ordered In0.5Al0.5P (P-4m2), substitutional B on the In site (B_In) by DD-RSH-CAM => d_min(B–P), q = 0 2.09 Å, off-center distance of the B dopant, charge state 0 0.01 Å